Simulation summary

At the vdW-DF2 level, a (110) film of W$_{6}$Ag (about 8 Å thick ({521} on the underlying cubic axes), with Re for the outermost W) shows a calculated VBM–CBM gap of 0.00 eV. At the PBEsol level, BaMgAsF (100) (P4/nmm) (13.1 Å film) shows a calculated VBM–CBM gap of 1.44 eV. At the HSEsol+SOC level, MgAg$_{2}$Zn (P4/mmm) shows a calculated VBM–CBM gap of 0.00 eV. At the r2SCAN level, the (110) surface of Heusler NbNi2Ga (Fm-3m) (4.2 Å film) shows a calculated VBM–CBM gap of 0.00 eV. As measured, bulk NbNi2Ga (Heusler, Fm-3m) has a band gap of 0 eV (a metal, no gap).